Computed values

| Formula | Case | Functional | Remark | Result |
|---|---|---|---|---|
| amorphous In2O3 | O atom (bonded to 4 In; 2.73 Å from the defect) at an O vacancy holding one H (charge +1; as H on metal; the missing O was bonded to 4 In; nearest metals In at 1.9 Å, In at 2.2 Å, In at 2.2 Å, In at 2.7 Å and In at 3.4 Å) | r2SCAN | such values missed their lab check; a learned potential made the glass | ¹⁷O quadrupole coupling C_Q (eQV_zz/h) -1.27 MHz; quadrupolar asymmetry parameter ηQ 0.87 |
| In on P's site near the interface of Al2O3 on In-terminated InP(001) | 1.1 Å into the InP from interface 2, the lower cation-terminated (001) face of InP against Al2O3, at a site bonded to 4 In | HSE06 | one site in one model | net spin polarization N↑ − N↓ in charge state +4 0.00 Bohr magnetons; shortest bond length of the In atom, to O, charge state +4 2.114 Å; IAO charge of the In atom, charge state +4 0.67 e |
| a-InGaZnO4 with OH coverage of 6.9 nm⁻² | N atom (in a molecule with no bond to the surface; bonded to 2 C and Si; accepting an H bond from O) of intact adsorbed SiH3(NiPr2), coverage 0.86 per nm² | HSE06 ΔSCF on r²SCAN+rVV10 geometries | not checked against measurements; one small patch, and a learned potential made the glass; the surface is metastable, as it has a lower form | N 1s photoelectron binding-energy shift ΔEb, taking N bonded to 2 C and Si in gaseous SiH3(NiPr2) as zero -0.24 eV |
| cobalt interstitial in amorphous ZrSiO4 | mean over cells' lowest sites | DD-PBE0 on r²SCAN geometries | not checked against measurements; a learned potential made the glass; charge or spin leaves the guest in some cells | (+1/0) level relative to the valence band maximum 5.44 eV |